Relaxed structures from a DFT study of Mo substituting for Si at the (114)[1-10] symmetric tilt grain boundary in C11b WSi2

They can include metastable forms and reference structures, such as a clean host or a free molecule. Learned potentials proposed many of the starting structures, and made any amorphous part.

A periodic cell (MoSi95W48), relaxed in r2SCAN with the first 24 atoms held:
144
Lattice="6.8128 -5.9878 0 6.8128 5.9878 0 0 0 24.0096" pbc="T T T"
Si 7.663 -3.423 0.211
Si 5.392 2.565 0.211
Si 9.934 2.565 0.211
W 2.41 -1.005 0.593
W 6.952 -1.005 0.593
W 11.494 -1.005 0.593
Si 2.732 1.498 1.086
Si 7.274 1.498 1.086
Si 11.815 1.498 1.086
Si 4.811 -1.777 1.706
Si 9.353 -1.777 1.706
Si 7.082 4.211 1.706
Si 1.899 0.114 22.129
Si 6.441 0.114 22.129
Si 10.982 0.114 22.129
Si 6.487 -2.533 22.416
Si 4.215 3.455 22.416
Si 8.757 3.455 22.416
W 6.388 -5.093 22.952
W 4.117 0.895 22.952
W 8.659 0.895 22.952
Si 4.546 -1.522 23.356
Si 9.088 -1.522 23.356
Si 6.817 4.466 23.356
W 7.187 -5.238 2.111
W 9.458 0.749 2.111
W 4.917 0.75 2.111
Si 7.09 -2.68 2.594
Si 4.82 3.308 2.594
Si 9.362 3.307 2.593
Si 2.596 -0.094 3.074
Si 7.138 -0.095 3.075
Si 11.68 -0.095 3.074
W 4.845 -3.519 3.568
W 9.387 -3.518 3.568
W 7.115 2.469 3.568
Si 4.852 -0.933 4.099
Si 9.393 -0.933 4.1
Si 7.123 5.056 4.1
Si 7.112 -4.368 4.547
Si 4.842 1.619 4.547
Si 9.383 1.618 4.548
W 2.576 -1.8 5.054
W 7.118 -1.8 5.057
W 4.846 4.189 5.057
Si 2.566 0.766 5.561
Si 7.106 0.764 5.561
Si 11.648 0.764 5.562
Si 4.835 -2.648 6.04
Si 9.378 -2.648 6.038
Si 7.107 3.339 6.038
W 0.294 -0.072 6.526
W 4.831 -0.074 6.527
W 9.369 -0.077 6.531
Si 7.098 -3.491 7.055
Si 4.826 2.506 7.057
Si 9.37 2.497 7.054
Si 2.554 -0.916 7.526
Si 7.088 -0.921 7.536
Si 11.638 -0.909 7.535
W 2.547 1.645 8.032
W 7.087 1.637 8.021
W 11.636 1.633 8.022
Si 4.811 -1.758 8.523
Si 9.353 -1.767 8.517
Si 7.086 4.237 8.513
Si 7.094 -5.209 8.981
Si 4.823 0.793 8.966
Si 9.364 0.774 8.977
W 7.044 -2.651 9.495
W 9.332 3.346 9.472
W 4.795 3.377 9.475
Si 2.562 -0.099 10.049
Si 7.07 -0.127 10.082
Si 11.639 -0.117 10.136
Si 4.799 -3.459 10.4
Si 9.352 -3.434 10.446
Si 7.081 2.552 10.405
W 4.796 -0.839 10.941
W 7.181 5.111 10.948
W 9.369 -0.887 10.963
Si 4.588 1.605 11.334
Si 9.049 1.552 11.338
Si 6.778 -4.445 11.374
Si 3.678 -2.61 12.246
Si 6.009 3.439 12.302
Mo 8.073 -2.665 12.461
W 2.341 0.85 12.516
W 6.739 1.013 12.563
W 11.156 0.96 12.61
Si 6.213 -1.399 12.999
Si 1.822 -1.562 13.098
Si 10.858 -1.58 13.055
Si 6.484 -4.24 13.678
Si 4.374 1.755 13.712
Si 8.859 1.759 13.73
W 4.163 -0.782 14.143
W 6.477 5.229 14.145
W 8.822 -0.724 14.179
Si 8.937 -3.38 14.64
Si 4.29 -3.33 14.6
Si 6.583 2.667 14.612
Si 1.945 0.071 15.064
Si 6.53 0.089 15.069
Si 11.078 0.078 15.088
W 6.547 -2.473 15.524
W 4.286 3.49 15.6
W 8.802 3.514 15.597
Si 6.52 -5.055 16.099
Si 4.249 0.906 16.117
Si 8.796 0.935 16.122
Si 4.267 -1.641 16.566
Si 8.81 -1.624 16.563
Si 6.538 4.364 16.568
W 8.782 -4.193 17.052
W 6.511 1.789 17.072
W 11.065 1.799 17.07
Si 1.973 -0.767 17.571
Si 6.511 -0.774 17.564
Si 11.06 -0.767 17.58
Si 6.519 -3.334 18.031
Si 4.242 2.643 18.055
Si 8.781 2.645 18.054
W 4.233 0.072 18.538
W 8.777 0.069 18.543
W 13.32 0.077 18.541
Si 4.228 -2.502 19.069
Si 8.771 -2.502 19.068
Si 6.5 3.488 19.07
Si 6.501 0.913 19.549
Si 1.959 0.911 19.552
Si 11.044 0.915 19.551
W 1.948 -1.635 20.037
W 6.491 -1.636 20.029
W 11.03 -1.637 20.036
Si 6.502 -4.225 20.522
Si 4.231 1.758 20.526
Si 8.773 1.758 20.526
Si 4.197 -0.772 20.985
Si 8.737 -0.771 20.985
Si 6.467 5.219 20.984
W 4.247 -3.349 21.5
W 8.789 -3.35 21.499
W 6.516 2.638 21.501

A periodic cell (MoSi95W48), relaxed in r2SCAN with the first 24 atoms held:
144
Lattice="6.8128 -5.9878 0 6.8128 5.9878 0 0 0 24.0096" pbc="T T T"
Si 7.663 -3.423 0.211
Si 5.392 2.565 0.211
Si 9.934 2.565 0.211
W 2.41 -1.005 0.593
W 6.952 -1.005 0.593
W 11.494 -1.005 0.593
Si 2.732 1.498 1.086
Si 7.274 1.498 1.086
Si 11.815 1.498 1.086
Si 4.811 -1.777 1.706
Si 9.353 -1.777 1.706
Si 7.082 4.211 1.706
Si 1.899 0.114 22.129
Si 6.441 0.114 22.129
Si 10.982 0.114 22.129
Si 6.487 -2.533 22.416
Si 4.215 3.455 22.416
Si 8.757 3.455 22.416
W 6.388 -5.093 22.952
W 4.117 0.895 22.952
W 8.659 0.895 22.952
Si 4.546 -1.522 23.356
Si 9.088 -1.522 23.356
Si 6.817 4.466 23.356
W 7.184 -5.234 2.114
W 4.912 0.753 2.114
W 9.454 0.753 2.114
Si 7.087 -2.676 2.595
Si 4.816 3.313 2.593
Si 9.357 3.312 2.593
Si 2.591 -0.088 3.074
Si 7.134 -0.089 3.073
Si 11.676 -0.09 3.072
W 4.839 -3.511 3.571
W 9.38 -3.51 3.573
W 7.111 2.476 3.57
Si 4.844 -0.924 4.096
Si 9.386 -0.924 4.1
Si 7.115 5.064 4.1
Si 7.105 -4.357 4.548
Si 4.834 1.628 4.545
Si 9.376 1.628 4.546
W 2.57 -1.789 5.061
W 7.107 -1.787 5.065
W 4.838 4.199 5.056
Si 2.554 0.781 5.562
Si 7.097 0.779 5.56
Si 11.64 0.772 5.558
Si 4.826 -2.636 6.035
Si 9.367 -2.633 6.04
Si 7.097 3.354 6.037
W 0.282 -0.058 6.529
W 4.819 -0.061 6.527
W 9.362 -0.061 6.537
Si 9.357 2.505 7.048
Si 7.075 -3.47 7.064
Si 4.814 2.522 7.054
Si 2.533 -0.899 7.522
Si 7.087 -0.896 7.536
Si 11.622 -0.897 7.536
W 2.512 1.664 8.029
W 7.093 1.657 8.018
W 11.623 1.654 8.028
Si 4.782 -1.731 8.507
Si 9.335 -1.747 8.532
Si 7.059 4.254 8.52
Si 7.066 -5.187 8.979
Si 4.805 0.825 8.953
Si 9.359 0.785 8.972
W 7.039 -2.578 9.544
W 4.777 3.381 9.457
W 9.327 3.356 9.508
Si 2.484 -0.063 10.053
Si 7.039 -0.084 10.101
Si 11.633 -0.103 10.132
Si 4.806 -3.491 10.386
Si 7.051 2.566 10.4
Si 9.329 -3.41 10.458
W 4.741 -0.792 10.88
W 7.105 5.136 10.948
W 9.402 -0.875 10.988
Si 9.007 1.494 11.343
Si 4.566 1.629 11.34
Si 6.962 -4.393 11.375
Si 3.384 -2.551 12.032
Si 8.26 -2.515 12.425
Si 6.108 3.374 12.363
W 6.74 0.95 12.54
W 2.311 0.969 12.542
Mo 5.82 -2.454 12.597
W 11.206 0.983 12.596
Si 10.963 -1.537 13.033
Si 1.79 -1.452 13.152
Si 4.39 1.719 13.724
Si 8.872 1.757 13.719
Si 6.777 -4.363 13.775
W 4.227 -0.769 14.098
W 8.853 -0.734 14.144
W 6.437 5.191 14.163
Si 4.3 -3.312 14.596
Si 8.913 -3.329 14.617
Si 6.589 2.602 14.64
Si 6.539 -0.02 14.978
Si 2.007 0.067 15.104
Si 11.047 0.074 15.1
W 6.577 -2.529 15.592
W 4.29 3.482 15.593
W 8.808 3.508 15.58
Si 6.513 -5.087 16.135
Si 4.289 0.899 16.103
Si 8.79 0.909 16.116
Si 4.273 -1.644 16.559
Si 8.81 -1.642 16.558
Si 6.532 4.341 16.583
W 8.801 -4.216 17.073
W 6.53 1.77 17.067
W 11.06 1.789 17.062
Si 6.531 -0.785 17.549
Si 1.98 -0.783 17.58
Si 11.06 -0.782 17.575
Si 6.52 -3.348 18.039
Si 4.249 2.632 18.049
Si 8.788 2.632 18.053
W 4.247 0.06 18.536
W 8.787 0.062 18.545
W 13.323 0.061 18.549
Si 4.237 -2.508 19.066
Si 8.777 -2.509 19.066
Si 6.504 3.473 19.07
Si 1.966 0.906 19.55
Si 6.508 0.902 19.549
Si 11.047 0.908 19.551
W 1.953 -1.643 20.035
W 6.495 -1.644 20.033
W 11.038 -1.643 20.037
Si 6.506 -4.232 20.524
Si 4.236 1.752 20.523
Si 8.776 1.753 20.526
Si 4.2 -0.776 20.983
Si 8.739 -0.776 20.984
Si 6.469 5.212 20.986
W 4.249 -3.353 21.5
W 8.792 -3.354 21.501
W 6.52 2.633 21.502

A periodic cell (MoSi95W48), relaxed in r2SCAN with the first 24 atoms held:
144
Lattice="6.8128 -5.9878 0 6.8128 5.9878 0 0 0 24.0096" pbc="T T T"
Si 7.663 -3.423 0.211
Si 5.392 2.565 0.211
Si 9.934 2.565 0.211
W 2.41 -1.005 0.593
W 6.952 -1.005 0.593
W 11.494 -1.005 0.593
Si 2.732 1.498 1.086
Si 7.274 1.498 1.086
Si 11.815 1.498 1.086
Si 4.811 -1.777 1.706
Si 9.353 -1.777 1.706
Si 7.082 4.211 1.706
Si 1.899 0.114 22.129
Si 6.441 0.114 22.129
Si 10.982 0.114 22.129
Si 6.487 -2.533 22.416
Si 4.215 3.455 22.416
Si 8.757 3.455 22.416
W 6.388 -5.093 22.952
W 4.117 0.895 22.952
W 8.659 0.895 22.952
Si 4.546 -1.522 23.356
Si 9.088 -1.522 23.356
Si 6.817 4.466 23.356
W 7.213 -5.238 2.105
W 9.484 0.75 2.105
W 4.942 0.751 2.107
Si 7.11 -2.68 2.588
Si 4.841 3.309 2.591
Si 9.382 3.307 2.589
Si 2.627 -0.097 3.068
Si 7.169 -0.096 3.069
Si 11.711 -0.098 3.068
W 4.878 -3.522 3.556
W 9.422 -3.522 3.558
W 7.15 2.468 3.562
Si 4.896 -0.934 4.092
Si 9.438 -0.933 4.093
Si 7.167 5.056 4.097
Si 7.158 -4.37 4.537
Si 4.886 1.617 4.541
Si 9.427 1.615 4.54
W 2.627 -1.804 5.048
W 7.172 -1.801 5.04
W 4.901 4.186 5.051
Si 2.624 0.759 5.547
Si 11.707 0.759 5.546
Si 7.167 0.759 5.556
Si 4.898 -2.655 6.024
Si 9.444 -2.65 6.025
Si 7.168 3.333 6.034
W 0.357 -0.077 6.519
W 4.896 -0.077 6.517
W 9.444 -0.078 6.518
Si 7.17 -3.498 7.024
Si 4.905 2.495 7.044
Si 9.441 2.485 7.039
Si 2.621 -0.93 7.518
Si 7.179 -0.922 7.525
Si 11.718 -0.908 7.541
W 2.642 1.622 7.997
W 7.17 1.631 8.022
W 11.717 1.635 7.985
Si 4.904 -1.758 8.487
Si 9.437 -1.762 8.501
Si 7.143 4.233 8.502
Si 7.198 -5.179 9.013
Si 4.92 0.771 8.966
Si 9.481 0.75 8.973
W 7.174 -2.631 9.419
W 9.4 3.323 9.472
W 4.866 3.352 9.475
Si 2.663 -0.112 10.052
Si 7.198 -0.142 10.125
Si 11.788 -0.074 10.231
Si 4.815 -3.426 10.305
Si 9.386 -3.494 10.378
Si 7.139 2.534 10.398
W 7.314 5.076 10.93
W 4.948 -0.904 10.958
W 9.548 -0.924 10.951
Si 4.576 1.543 11.305
Si 9.012 1.473 11.34
Mo 6.614 -4.357 11.563
Si 3.663 -2.619 12.215
Si 8.299 -2.616 12.236
Si 6 3.446 12.213
W 2.222 0.92 12.514
W 6.6 1.019 12.644
W 10.987 0.964 12.732
Si 1.813 -1.541 13.111
Si 6.361 -1.528 13.099
Si 10.9 -1.535 13.117
Si 4.295 1.78 13.681
Si 8.746 1.753 13.727
Si 6.373 -4.203 13.857
W 4.154 -0.758 14.119
W 8.663 -0.794 14.119
W 6.411 5.251 14.101
Si 4.164 -3.316 14.647
Si 8.779 -3.339 14.608
Si 6.496 2.682 14.618
Si 1.915 0.093 15.069
Si 6.454 0.089 15.097
Si 10.985 0.083 15.127
W 6.46 -2.48 15.612
W 4.195 3.506 15.582
W 8.724 3.521 15.604
Si 6.457 -5.065 16.147
Si 4.186 0.929 16.108
Si 8.716 0.929 16.119
Si 4.186 -1.624 16.574
Si 8.733 -1.629 16.562
Si 6.462 4.365 16.566
W 8.728 -4.193 17.073
W 6.455 1.799 17.08
W 10.987 1.791 17.099
Si 1.917 -0.764 17.577
Si 6.459 -0.763 17.585
Si 10.997 -0.773 17.588
Si 6.457 -3.341 18.069
Si 4.191 2.645 18.059
Si 8.727 2.648 18.064
W 4.189 0.076 18.544
W 8.73 0.071 18.546
W 13.27 0.073 18.551
Si 4.186 -2.497 19.078
Si 8.732 -2.499 19.074
Si 6.459 3.49 19.075
Si 1.922 0.914 19.556
Si 6.464 0.916 19.555
Si 11.004 0.914 19.563
W 1.916 -1.634 20.041
W 6.459 -1.635 20.041
W 11.001 -1.636 20.041
Si 6.476 -4.227 20.531
Si 4.205 1.76 20.528
Si 8.746 1.76 20.529
Si 4.173 -0.77 20.988
Si 8.716 -0.771 20.989
Si 6.445 5.216 20.991
W 4.229 -3.35 21.509
W 8.772 -3.35 21.506
W 6.5 2.638 21.507

A periodic cell (MoSi95W48), relaxed in r2SCAN with the first 24 atoms held:
144
Lattice="6.8128 -5.9878 0 6.8128 5.9878 0 0 0 24.0096" pbc="T T T"
Si 7.663 -3.423 0.211
Si 5.392 2.565 0.211
Si 9.934 2.565 0.211
W 2.41 -1.005 0.593
W 6.952 -1.005 0.593
W 11.494 -1.005 0.593
Si 2.732 1.498 1.086
Si 7.274 1.498 1.086
Si 11.815 1.498 1.086
Si 4.811 -1.777 1.706
Si 9.353 -1.777 1.706
Si 7.082 4.211 1.706
Si 1.899 0.114 22.129
Si 6.441 0.114 22.129
Si 10.982 0.114 22.129
Si 6.487 -2.533 22.416
Si 4.215 3.455 22.416
Si 8.757 3.455 22.416
W 6.388 -5.093 22.952
W 4.117 0.895 22.952
W 8.659 0.895 22.952
Si 4.546 -1.522 23.356
Si 9.088 -1.522 23.356
Si 6.817 4.466 23.356
W 7.205 -5.24 2.109
W 4.935 0.748 2.111
W 9.477 0.749 2.111
Si 7.105 -2.683 2.591
Si 4.835 3.305 2.591
Si 9.377 3.304 2.591
Si 2.619 -0.101 3.069
Si 7.161 -0.1 3.071
Si 11.703 -0.099 3.071
W 4.87 -3.524 3.566
W 9.412 -3.524 3.563
W 7.141 2.464 3.566
Si 4.884 -0.94 4.096
Si 9.426 -0.938 4.097
Si 7.155 5.048 4.095
Si 7.145 -4.375 4.541
Si 4.875 1.612 4.543
Si 9.416 1.611 4.546
W 2.614 -1.809 5.052
W 7.155 -1.808 5.052
W 4.886 4.18 5.051
Si 2.609 0.753 5.547
Si 7.149 0.756 5.558
Si 11.691 0.755 5.557
Si 4.878 -2.659 6.036
Si 9.424 -2.656 6.031
Si 7.152 3.329 6.035
W 0.341 -0.087 6.519
W 4.88 -0.088 6.526
W 9.422 -0.084 6.527
Si 7.152 -3.501 7.04
Si 4.883 2.491 7.047
Si 9.423 2.487 7.057
Si 2.608 -0.934 7.519
Si 7.15 -0.929 7.526
Si 11.693 -0.923 7.53
W 2.612 1.619 7.993
W 7.15 1.622 8.022
W 11.693 1.623 8.021
Si 4.872 -1.773 8.521
Si 9.415 -1.772 8.515
Si 7.143 4.217 8.515
Si 7.167 -5.227 8.949
Si 4.889 0.765 8.963
Si 9.43 0.76 8.979
W 7.133 -2.658 9.463
W 9.397 3.333 9.488
W 4.869 3.35 9.467
Si 2.619 -0.127 10.042
Si 7.148 -0.137 10.081
Si 11.69 -0.128 10.106
Si 4.882 -3.453 10.411
Si 9.454 -3.493 10.377
Si 7.151 2.531 10.411
W 4.919 -0.884 10.966
W 9.445 -0.901 10.966
W 7.206 5.099 10.959
Si 6.879 -4.442 11.282
Si 4.675 1.583 11.323
Si 9.128 1.527 11.363
Si 8.289 -2.674 12.232
Si 3.709 -2.603 12.253
Si 6.049 3.395 12.305
W 2.482 0.902 12.406
W 6.802 0.958 12.555
W 11.296 0.958 12.61
Si 6.334 -1.579 13.099
Si 1.798 -1.514 13.068
Si 10.889 -1.537 13.066
Mo 6.941 -4.266 13.647
Si 4.375 1.783 13.705
Si 8.876 1.772 13.731
W 4.134 -0.755 14.107
W 8.712 -0.744 14.133
W 6.335 5.156 14.171
Si 4.37 -3.351 14.573
Si 8.942 -3.261 14.62
Si 6.569 2.639 14.618
Si 1.875 0.127 14.994
Si 6.472 0.076 15.075
Si 10.993 0.098 15.095
W 6.477 -2.449 15.613
W 4.239 3.499 15.6
W 8.77 3.528 15.574
Si 6.42 -5.044 16.119
Si 4.193 0.922 16.108
Si 8.745 0.934 16.116
Si 4.197 -1.627 16.564
Si 8.75 -1.612 16.571
Si 6.506 4.362 16.584
W 8.74 -4.179 17.068
W 6.474 1.8 17.07
W 10.995 1.804 17.078
Si 1.93 -0.751 17.559
Si 6.472 -0.761 17.577
Si 11.016 -0.767 17.584
Si 6.475 -3.33 18.062
Si 4.201 2.648 18.059
Si 8.737 2.658 18.054
W 4.198 0.081 18.536
W 8.743 0.081 18.547
W 13.285 0.082 18.545
Si 4.196 -2.491 19.072
Si 8.74 -2.495 19.07
Si 6.469 3.492 19.072
Si 1.932 0.922 19.549
Si 6.473 0.917 19.552
Si 11.013 0.921 19.554
W 1.924 -1.628 20.036
W 6.466 -1.63 20.044
W 11.01 -1.632 20.038
Si 6.483 -4.223 20.528
Si 4.212 1.761 20.526
Si 8.754 1.764 20.526
Si 4.179 -0.767 20.985
Si 8.723 -0.768 20.988
Si 6.451 5.221 20.987
W 4.233 -3.348 21.506
W 8.777 -3.348 21.504
W 6.505 2.64 21.505

A periodic cell (MoSi95W48), relaxed in r2SCAN with the first 24 atoms held:
144
Lattice="6.8128 -5.9878 0 6.8128 5.9878 0 0 0 24.0096" pbc="T T T"
Si 7.663 -3.423 0.211
Si 5.392 2.565 0.211
Si 9.934 2.565 0.211
W 2.41 -1.005 0.593
W 6.952 -1.005 0.593
W 11.494 -1.005 0.593
Si 2.732 1.498 1.086
Si 7.274 1.498 1.086
Si 11.815 1.498 1.086
Si 4.811 -1.777 1.706
Si 9.353 -1.777 1.706
Si 7.082 4.211 1.706
Si 1.899 0.114 22.129
Si 6.441 0.114 22.129
Si 10.982 0.114 22.129
Si 6.487 -2.533 22.416
Si 4.215 3.455 22.416
Si 8.757 3.455 22.416
W 6.388 -5.093 22.952
W 4.117 0.895 22.952
W 8.659 0.895 22.952
Si 4.546 -1.522 23.356
Si 9.088 -1.522 23.356
Si 6.817 4.466 23.356
W 7.209 -5.243 2.106
W 4.94 0.746 2.106
W 9.483 0.746 2.11
Si 7.108 -2.686 2.583
Si 4.84 3.302 2.587
Si 9.381 3.3 2.586
Si 2.625 -0.108 3.059
Si 7.168 -0.102 3.065
Si 11.709 -0.104 3.066
W 4.877 -3.53 3.562
W 9.419 -3.53 3.552
W 7.15 2.459 3.562
Si 4.891 -0.944 4.087
Si 9.438 -0.943 4.091
Si 7.167 5.044 4.091
Si 7.152 -4.382 4.529
Si 4.886 1.608 4.533
Si 9.426 1.601 4.54
W 2.626 -1.822 5.045
W 7.167 -1.811 5.041
W 4.904 4.179 5.051
Si 2.622 0.732 5.518
Si 7.165 0.749 5.552
Si 11.706 0.745 5.554
Si 4.894 -2.669 6.021
Si 9.44 -2.668 6.012
Si 7.17 3.32 6.029
W 0.357 -0.094 6.521
W 4.894 -0.098 6.508
W 9.439 -0.105 6.528
Si 7.162 -3.512 7.003
Si 4.904 2.479 7.031
Si 9.44 2.469 7.045
Si 2.619 -0.947 7.519
Si 7.165 -0.926 7.513
Si 11.711 -0.943 7.534
W 2.657 1.594 7.921
W 7.184 1.614 8.02
W 11.725 1.607 8.021
Si 4.85 -1.785 8.483
Si 9.426 -1.815 8.527
Si 7.148 4.201 8.508
Si 7.218 -5.231 8.966
Si 9.474 0.728 8.971
Si 4.934 0.758 8.961
W 7.055 -2.639 9.424
W 4.84 3.306 9.471
W 9.389 3.314 9.475
Si 7.233 -0.108 10.125
Si 11.766 -0.139 10.132
Si 2.776 -0.229 10.163
Mo 9.103 -3.695 10.425
Si 4.833 -3.492 10.411
Si 7.123 2.519 10.414
W 5.054 -0.961 10.939
W 9.575 -0.96 10.938
W 7.294 5.067 10.938
Si 4.463 1.461 11.303
Si 9.042 1.458 11.34
Si 6.701 -4.546 11.418
Si 3.678 -2.553 12.219
Si 5.96 3.458 12.218
Si 8.306 -2.519 12.384
W 6.552 1.044 12.646
W 2.014 1.013 12.73
W 11.122 1.019 12.653
Si 1.806 -1.504 13.126
Si 6.371 -1.483 13.127
Si 10.913 -1.484 13.134
Si 6.501 -4.188 13.749
Si 4.242 1.785 13.722
Si 8.758 1.798 13.704
W 4.142 -0.739 14.119
W 8.698 -0.73 14.136
W 6.414 5.259 14.135
Si 4.211 -3.293 14.626
Si 6.481 2.7 14.625
Si 8.758 -3.31 14.68
Si 1.905 0.098 15.135
Si 6.457 0.114 15.104
Si 10.999 0.113 15.114
W 6.457 -2.448 15.607
W 4.191 3.535 15.602
W 8.733 3.53 15.595
Si 6.453 -5.037 16.134
Si 4.186 0.954 16.123
Si 8.726 0.96 16.123
Si 4.187 -1.603 16.569
Si 8.732 -1.6 16.58
Si 6.461 4.385 16.571
W 8.726 -4.178 17.105
W 6.454 1.814 17.088
W 10.997 1.815 17.087
Si 1.917 -0.755 17.591
Si 11.001 -0.75 17.587
Si 6.458 -0.748 17.587
Si 6.457 -3.325 18.07
Si 4.19 2.662 18.068
Si 8.729 2.662 18.065
W 4.188 0.088 18.55
W 8.729 0.089 18.55
W 13.272 0.087 18.553
Si 4.189 -2.484 19.078
Si 8.731 -2.484 19.083
Si 6.46 3.502 19.078
Si 1.922 0.925 19.566
Si 6.464 0.927 19.56
Si 11.006 0.927 19.56
W 1.918 -1.627 20.044
W 6.459 -1.625 20.044
W 11.002 -1.625 20.044
Si 6.476 -4.221 20.532
Si 4.206 1.768 20.531
Si 8.747 1.767 20.53
Si 4.175 -0.765 20.99
Si 8.716 -0.764 20.99
Si 6.445 5.223 20.991
W 4.229 -3.345 21.51
W 8.771 -3.346 21.512
W 6.5 2.642 21.511

A periodic cell (MoSi95W48), relaxed in r2SCAN with the first 24 atoms held:
144
Lattice="6.8128 -5.9878 0 6.8128 5.9878 0 0 0 24.0096" pbc="T T T"
Si 7.663 -3.423 0.211
Si 5.392 2.565 0.211
Si 9.934 2.565 0.211
W 2.41 -1.005 0.593
W 6.952 -1.005 0.593
W 11.494 -1.005 0.593
Si 2.732 1.498 1.086
Si 7.274 1.498 1.086
Si 11.815 1.498 1.086
Si 4.811 -1.777 1.706
Si 9.353 -1.777 1.706
Si 7.082 4.211 1.706
Si 1.899 0.114 22.129
Si 6.441 0.114 22.129
Si 10.982 0.114 22.129
Si 6.487 -2.533 22.416
Si 4.215 3.455 22.416
Si 8.757 3.455 22.416
W 6.388 -5.093 22.952
W 4.117 0.895 22.952
W 8.659 0.895 22.952
Si 4.546 -1.522 23.356
Si 9.088 -1.522 23.356
Si 6.817 4.466 23.356
W 7.209 -5.241 2.112
W 4.938 0.747 2.11
W 9.481 0.748 2.11
Si 7.108 -2.683 2.591
Si 4.836 3.303 2.59
Si 9.379 3.303 2.59
Si 2.623 -0.103 3.07
Si 7.165 -0.101 3.069
Si 11.707 -0.103 3.071
W 4.875 -3.528 3.565
W 9.416 -3.529 3.564
W 7.146 2.46 3.563
Si 4.889 -0.942 4.096
Si 9.434 -0.944 4.092
Si 7.16 5.044 4.095
Si 7.15 -4.381 4.542
Si 4.879 1.607 4.541
Si 9.422 1.608 4.542
W 2.622 -1.814 5.055
W 7.163 -1.812 5.052
W 4.892 4.172 5.053
Si 7.159 0.746 5.549
Si 2.615 0.748 5.555
Si 11.7 0.746 5.554
Si 4.89 -2.667 6.032
Si 9.431 -2.667 6.03
Si 7.161 3.324 6.03
W 0.349 -0.093 6.519
W 4.886 -0.093 6.523
W 9.435 -0.096 6.515
Si 7.167 -3.513 7.04
Si 4.886 2.477 7.048
Si 9.438 2.485 7.047
Si 2.617 -0.936 7.536
Si 7.15 -0.934 7.549
Si 11.704 -0.94 7.535
W 2.623 1.612 8.025
W 7.178 1.605 8.026
W 11.71 1.607 8.023
Si 4.879 -1.775 8.514
Si 9.395 -1.789 8.508
Si 7.145 4.204 8.505
Si 9.499 0.766 8.938
Si 7.193 -5.258 8.961
Si 4.939 0.744 8.977
W 7.099 -2.69 9.47
W 4.835 3.331 9.468
W 9.405 3.347 9.489
Si 2.676 -0.123 10.129
Si 11.778 -0.119 10.136
Mo 7.374 -0.057 10.218
Si 4.848 -3.485 10.413
Si 9.389 -3.494 10.413
Si 7.119 2.537 10.419
W 7.283 5.052 10.938
W 9.603 -0.983 10.972
W 5.027 -0.924 10.969
Si 6.77 -4.525 11.341
Si 4.501 1.485 11.34
Si 9.031 1.476 11.353
Si 3.691 -2.567 12.22
Si 8.227 -2.562 12.225
Si 5.957 3.445 12.236
W 2.058 1.01 12.63
W 11.118 0.999 12.633
W 6.553 1.021 12.666
Si 1.825 -1.5 13.11
Si 6.38 -1.494 13.128
Si 10.912 -1.515 13.156
Si 6.503 -4.19 13.699
Si 4.226 1.794 13.707
Si 8.772 1.789 13.708
W 4.159 -0.74 14.114
W 8.697 -0.743 14.128
W 6.428 5.259 14.118
Si 4.222 -3.299 14.618
Si 8.765 -3.3 14.62
Si 6.498 2.695 14.629
Si 1.924 0.108 15.094
Si 6.463 0.11 15.112
Si 11.011 0.112 15.102
W 6.469 -2.458 15.595
W 4.202 3.529 15.595
W 8.744 3.532 15.585
Si 6.465 -5.037 16.11
Si 4.193 0.95 16.114
Si 8.733 0.951 16.115
Si 4.198 -1.607 16.559
Si 8.741 -1.605 16.562
Si 6.471 4.384 16.561
W 8.735 -4.178 17.079
W 6.461 1.811 17.085
W 11.002 1.811 17.08
Si 1.924 -0.752 17.576
Si 6.465 -0.755 17.581
Si 11.007 -0.753 17.579
Si 6.466 -3.327 18.056
Si 4.194 2.659 18.061
Si 8.737 2.661 18.057
W 4.193 0.086 18.543
W 8.737 0.086 18.544
W 13.278 0.086 18.543
Si 4.194 -2.486 19.071
Si 8.736 -2.487 19.072
Si 6.465 3.502 19.073
Si 1.926 0.925 19.553
Si 6.469 0.925 19.555
Si 11.011 0.925 19.553
W 1.922 -1.626 20.039
W 6.464 -1.627 20.04
W 11.006 -1.627 20.04
Si 6.479 -4.221 20.526
Si 4.209 1.766 20.527
Si 8.751 1.767 20.526
Si 4.178 -0.766 20.986
Si 8.719 -0.765 20.986
Si 6.449 5.222 20.986
W 4.232 -3.346 21.506
W 8.774 -3.346 21.507
W 6.503 2.642 21.508
